Computed values

compound; system; theory; remark; net growth per cycle (GPC) of Ir at 300 °C [atoms/nm²]; net growth per cycle (GPC) of Ir at 400 °C [atoms/nm²]
Ir deposition on an Ir(111) substrate by thermal ALD with sequential exposures to IrCl3 and then HCHO; doses: 10 Pa for 2 s then 100 Pa for 10 s, with 5 s purges; a mean-field microkinetic model on r2SCAN+rVV10//rev-vdW-DF2 (worse than guessing on published processes); "this model missed its lab check; unlimited, CVD-like growth from an endless supply of gas"; 4.3; 92